Computed values

| crystal | system | functional | remark | result |
|---|---|---|---|---|
| C_O + H near the interface of amorphous HfO2 on amorphous InGa3Zn2O8 | within non-crystalline HfO2, 0.1 Å from interface no. 1 | HSE06 hybrid DFT | one site in one model; one charge is only metastable; includes a wider rearrangement of the stack; its depth differs with its charge; this method missed its lab check | transition level above valence band of amorphous InGa3Zn2O8 (+5/+4) 4.37 eV; transition level above valence band of amorphous InGa3Zn2O8 (+1/0) 4.52 eV |
| W-on-Ga substitutional defect near the amorphous Al2O3/amorphous InGa3Zn2O8 heterointerface | 4-coordinated site (all O) in amorphous InGa3Zn2O8, 0.6 Å away from interface 1 | HSE06 hybrid DFT | one site in one model; one charge is only metastable; the glass itself may hold the carrier; includes a wider rearrangement of the stack; a lower state of another sort isn't counted; not converged with the cell's size | transition level above valence band of amorphous InGa3Zn2O8 (+3/+2) 3.51 eV; transition level below conduction band of amorphous InGa3Zn2O8 (+3/+2) -0.65 eV; transition level above valence band of amorphous Al2O3 (+3/+2) 3.25 eV; transition level below conduction band of amorphous Al2O3 (+3/+2) 2.18 eV; transition level above valence band of amorphous InGa3Zn2O8 (+3/+1) 3.35 eV; transition level below conduction band of amorphous InGa3Zn2O8 (+3/+1) -0.49 eV |